## aluminum nitride (AlN) (F-43m, cubic), uniaxially strained by +3% along [001]
HSE06 results
theoretical band gap: 4.44 eV
experiment: unstrained AlN (zinc blende, F-43m): band gap = 5.34 eV (indirect)

## NaLiRaSnSe4 (I-4, tetragonal), uniaxially strained by +3.6% along [001]
PET-MAD-S 1.6 (machine-learned potential) results
volume: 30.4 Å³/atom

## Mg4SnZnO6 (magnesium tin zinc oxide) (P-3m1, trigonal)
r²SCAN results
mean electron effective mass: 0.64 m_e

## Cd5ZnSeS3Te2 (Cm, monoclinic), biaxial ε∥ = -2%, (010) plane
PBEsol results
volume: 26.7 Å³/atom

## NbW (Fd-3m), -3% uniaxial strain along [001], other dimensions held
MVS results
density of states within about 0.2 eV of the Fermi level: 0.626 states/eV per atom
mean Fermi velocity: 7.308 10⁵ m/s

## Ba2AuAs (barium gold arsenide) (R-3m, rhombohedral)
BEEF-vdW results
mean electron effective mass: 0.33 m_e

## Nb-V-W compound NbVW2 (P4/mmm, tetragonal)
HSE06 results
formation energy: -0.03 eV/atom

## In2GeO (I-42d)
r²SCAN results
remark: without LO-TO splitting
highest zone-center phonon frequency: 329 cm-1

## Hf2NbAl (P4/mmm)
PBEsol results
elastic Debye temperature: 271.6 K

## NaAlSnS4 (sodium aluminum tin sulfide) (I-4, tetragonal)
HISS results
lowest optical phonon at the zone centre (negative if imaginary): 91.12 cm⁻¹

## WVMo2S8 (tungsten vanadium molybdenum sulfide) (P-6m2, hexagonal)
r2SCAN+D3(BJ) results
theoretical band gap: 0.00 eV

## HgZn4Te5 (mercury zinc telluride) (I-4m2, tetragonal), at p = 2 GPa
HSE06 results
remark: without LO-TO splitting
highest zone-center phonon frequency: 204 cm-1